* CoMn4O8 (#166): r2SCAN+U E_form -1.78 eV atom⁻¹
* Eu2B5O9Br (Pnn2): r²SCAN effective mass of electrons 0.64 m_e
* Sc5Al3C4 (#127): r²SCAN modulus of elasticity in shear 89.4 GPa, Young's modulus (Y) 217 GPa, Poisson coefficient 0.21, crystallographic density Dx 3.36 g/cc, incompressibility K 125 GPa, universal anisotropic index 0.16
* Nb4GaAl (P4/mcc): r²SCAN (remark: metallic, and in good metals electrons carry most of the heat) bulk-to-shear modulus ratio 1.63, vl 6.43 km s⁻¹, sound velocity vT (shear mode) 3.74 km s⁻¹, mean sound velocity vm 4.15 km s⁻¹, Debye temp. 478 K, theoretical minimum κL 1.2 W m⁻¹ K⁻¹
* LiMgAs (F-43m): r2SCAN shifted to the HSE06 gap long-wavelength refractive index 2.64, electronic part of the relative permittivity (εel) 6.97, n(589 nm) 2.90, lowest photon energy with direct absorption coefficient α_dir ≥ 1 μm⁻¹ 2.53 eV, computed offset of the absorption onset above the band gap 0.59 eV, lowest photon energy with direct absorption coefficient α_dir ≥ 10 μm⁻¹ 3.50 eV
* SrCr2B6 (#71): r²SCAN largest sphere-integrated spin magnetisation 1.27 μ_B
* Y4AuTeSe2 (#10): r2SCAN+rVV10 worst-axis ρ0λ 33.7 ×10⁻¹⁶ Ω m²
* CoPdAu (P4/nmm): r²SCAN distance between nearest cobalt atoms 2.38 Å, shortest Co–Pd bond length 2.61 Å, shortest Pd–Au bond length 2.84 Å
* CrPt2Al4 (#166): r²SCAN E_form -0.90 eV atom⁻¹
* NaCuGaF6 (#163): HSE computed band gap Eg 4.46 eV
* C15H13Br2MnN3 (#2): r2SCAN+rVV10 largest sphere-integrated spin magnetisation 4.22 μ_B
* YZr4Zn5 (#123): r²SCAN number of electrons in occupied 4d states per Y atom 2.6, Y 4d-band center vs. EF (occupied states) -1.74 eV, number of electrons in occupied 4d states per Zr atom 3.5, Zr 4d-band center vs. EF (occupied states) -1.67 eV, number of electrons in occupied 3d states per Zn atom 9.9, Zn 3d-band center vs. EF (occupied states) -7.24 eV
* AgScSnTe3 (#11): r2SCAN+rVV10 average Ag Bader charge 0.03 e, average Sc Bader charge 1.67 e, average Sn Bader charge 0.82 e, average Te Bader charge -0.84 e
* Ca3BCNCl2 (#62): r²SCAN r2SCAN band gap without spin-orbit coupling 2.44 eV
* LiTaO3 (#160): r²SCAN computed direct band gap 4.56 eV, bandgap calculated with spin–orbit coupling (SOC) 3.47 eV [expt.: LiTaO3 (R3c): smallest direct gap 4.9 eV (298 K), band gap 4.7 eV]
* RbHgCl2F (P21/m): r2SCAN+rVV10 average Rb Bader charge 0.89 e, average Hg Bader charge 1.01 e, average Cl Bader charge -0.58 e, average F Bader charge -0.73 e